DFT results

| crystal | space group | system | method | remark | result |
|---|---|---|---|---|---|
| Mo | Im-3m, cubic | (100) cleavage through a layer of substitutional Ca on Mo sites, 2.52 Ca atoms/nm² (1 per 4 primitive surface cells), charge-neutral supercell, cleaved between atomic layers 1.58 Å apart | RPBE on rescaled r2SCAN geometries | not checked against measurements; may be of another magnetic state | relaxed cleavage energy (sum over both faces) 4.21 J/m^2 |
| tantalum carbide Ta2C | P-3m1, trigonal | La diffusion by exchange with a vacancy, occupying the Ta lattice site, associated with a missing Ta atom | r²SCAN | this method missed its lab check | diffusion activation energy at constant vacancy concentration 2.06 eV |